Simulation summary

With DFT (PBEsol), we obtain for the CsCl-type IrAl(110) / about 10 Å of melt-quenched TaN / CsCl-type IrAl(110) junction (the lowest in energy of 3 small samples, listed from the bottom up, close-packed rows parallel) (remark: the same calculation in r2SCAN missed its lab check; a learned potential made the glass) a rigid work of separation (at the weakest rigid cut) of 4.36 J/m², a relaxed work of separation (at the weakest rigid cut) of 3.84 J/m², a rigid work of separation (between the lower IrAl and the TaN) of 5.11 J/m² and a rigid work of separation (between the TaN and the upper IrAl) of 4.84 J/m².

With ωB97M-V//ωB97X-D3(BJ), we obtain for the electron-induced loss of a singly charged hydrogen cation from gas-phase TaHCl3 leaving neutral TaCl3 and 2 free electrons (remark: not checked against measurements; a ground state's spin is unsure; spin-contaminated) a thermochemical threshold energy at 0 K of 16.24 eV.